Simulation summary

Crystal	Space group	Case	Theory	Result
trigonal Nb$_2$S$_3$Se	P3m1	-	PBE+D3(BJ)	volume 19 Å^3/atom
MnBr$_2$ (manganese(II) bromide)	-	2D sheet	GGA-PBE	IP 6.0 eV